{"formula": "Mg4TeSe3", "sg": "P-6m2, No. 187", "xc": "HSE", "calculated energy band gap [eV]": 1.56}
{"formula": "calcium thorium nitride (CaThN2)", "sg": "I4_1/amd, No. 141", "xc": "HSE06+D3", "calculated energy band gap [eV]": 1.73}